DFT results

triclinic AuO3Se (No. 2) by BEEF-vdW (remark: doubtful: it relaxed to a cell whose proportions differ from the given one's by over 8%) → hole mass (harmonic mean over directions) 1.077 m_e